First-principles data

HSE06 (partly with r2SCAN force constants) + T-matrix and Boltzmann transport predicts that Ti on Ge's site in diamond-cubic Ge (Fd-3m) (neutral, 1e20 defects/cm³) (remark: the same calculation in r2SCAN missed its lab check; from a small supercell, whose images affect the defect strongly) has a phonon thermal conductivity at 200 K of 50.2 W/(m K), a phonon thermal conductivity at 400 K of 29.2 W/(m K) and a phonon thermal conductivity at 600 K of 20.8 W/(m K).

DFT-HSE06 predicts that a tungsten–vacancy defect pair (WIn–VGa) in InGaZnO4 (P2/m, #10) (with its cations ordered, in its lowest form at each charge) (remark: the supercell may bias an open shell's anisotropy; it may have changed its form; not checked against measurements) has a formation energy change ΔE_form at the VBM for defect charge +2 and a +1.5% hydrostatic change in cell volume of -154 meV.

DFT-HSE06 predicts that polar orthorhombic (Pca21) HfO2 with Sc on 9.38% of the cation sites and P on 9.38% of the cation sites (stress-free, one quasi-random Hf26Sc3P3O64 cell) (remark: not checked against measurements) has a unit-cell dimension a of 5.298 angstrom, a b lattice parameter of 5.023 angstrom and a lattice parameter c of 5.076 angstrom.

optB88-vdW//rev-vdW-DF2 gives the reaction Co(acac)2* → Co(CH3C(O)CHC(CH2)O)(acac)* + H* on Si-terminated CoSi2(111) (acac: acetylacetonate) (remark: this method puts whole depositions too far uphill) a ΔE_rxn (species adsorbed separately) of -0.38 eV.

transition-state theory on ωB97M-V//PBE0-D3(BJ) with Lindemann falloff gives the gas-phase reaction AlH2(Me-amd) → AlH2(CH3) + CH3NCNCH3 (Me-amd: N,N'-dimethylacetamidinate) (remark: this method missed its lab check on main-group rates; the saddle lies below the separated products; a bond opens before this saddle, over an unknown barrier) a log₁₀ kub (s⁻¹), upper bound at T = 300 °C and p(N2) = 100 Pa of -9.9.

transition-state theory on HSE06-D3(BJ)//r2SCAN+rVV10 predicts that the reaction O-H* + RuO4 → O* and (RuO4·H)* on amorphous WO3 with an OH density of 4.1 nm⁻², as a model of native W oxide (1.46 nm² cell, gas at 10 Pa) (remark: r2SCAN+rVV10 missed its lab check on sticking probabilities; one patch of a glass that a learned potential made; with estimated vibrations) has a log10 k_fwd (k_fwd in s⁻¹, adsorbed reactant) at 250 °C of -0.2.

r2SCAN+rVV10 on rev-vdW-DF2 geometries predicts that an ordered monolayer of the thiol C10H5F17S (R-SH → RS* + ½ H2, R = 1H,1H,2H,2H-perfluorodecyl) on bare Ta(110) (3.26 molecules per nm², 1 per cell) (remark: not checked against measurements) has a monolayer formation energy per molecule from the uncoated substrate and the vapor (negative values favorable) of -4.08 eV and a bare-surface work function Φ0 of 4.99 eV.

rev-vdW-DF2//r2SCAN+rVV10 predicts that the etch step (*N)3Si(NH2) + HF(g) + HF(g) → (*N)2SiF(NH2) + *NH + HF(g) (HF breaking the Si-N back bond, with a second HF as the proton's relay) on amorphous Si3N4 with 4.3 NH2 and 4.3 NH per nm² (at a site where one Si atom starts bonded to N at 1.73, N at 1.73, N at 1.79, N at 1.79 Å, 1.16 nm² cell) (remark: not checked against measurements; one patch of a glass that a learned potential made; one site of one small amorphous model; the surface is metastable, as it has a lower form) has a joint adsorption energy of both molecules prior to reaction, with negative values for bound states of -1.71 eV and an overall reaction energy at the most favorable site found, separated reactants to separated products of -1.93 eV.

r2SCAN+rVV10 gives tetragonal (P42/nmc) ZrO2 with La on 12.5% of the cation sites and compensating vacancies on 3.12% of the O sites, with the dopants filling adjacent cation planes in turn, normal to the polar phase's c axis (stress-free, Zr28La4O62 cell) (remark: the tetragonal cell is distorted, and is tetragonal only on average) a crystal volume per cation-sublattice site of 34.88 Å^3.

RPBE//rev-vdW-DF2 predicts that the reaction Ru(EtCp)* + H* → Ru* + EtCpH* on Ru/Si-terminated CsCl-type RuSi(110) (EtCpH: 1-ethylcyclopentadiene) (remark: this method puts whole depositions too far uphill) has a ΔE_rxn (species adsorbed separately) of 1.85 eV.

DFT-HSE06 predicts that interstitial H in amorphous In-Ga-Zn-O with an In:Ga:Zn atomic ratio of 1:1:4 (remark: a learned potential made the glass; not checked against measurements; the RPA puts such levels lower in energy; some of its traps are shallow in r2SCAN, and may ionise in a larger cell) has a standard deviation of the (+1/-1) charge transition level over sites of 0.22 eV and a SD of the (+1/-1) CTL over sites, with any downhill hop taken in both charge states of 0.23 eV.

transition-state theory on rev-vdW-DF2//r2SCAN+rVV10 gives the reaction Ru(tmm)(CO)3 → C7H5O3Ru* + H* (by C-H scission, and then H2O leaves to the gas; Ru(tmm)(CO)3 = tricarbonyl(trimethylenemethane)ruthenium) at a full inhibitor layer of acetylacetone (enol) (bound by Hacac + OH* → C5H7O2* + H2O; 2.8 per nm²), less one molecule per cell, on native oxide of Co metal (wurtzite CoO(0001) model, 5.7 bridging OH groups per nm²) (1.40 nm² cell, gas at 10 Pa) (remark: not checked against measurements; an unconfirmed saddle; other bonds change too; this method nearly closes the oxide's gap; with estimated vibrations) an Arrhenius parameter Ea for the rate constant from the adsorbed state at 250 °C of 0.55 eV, a log10 k_fwd (k_fwd in s⁻¹, adsorbed reactant) at 250 °C of 7.3, a log10(k_rev/s⁻¹) at 250 °C of 11.7 and a log10 γ (γ = reaction probability per collision) at 250 °C of -8.1.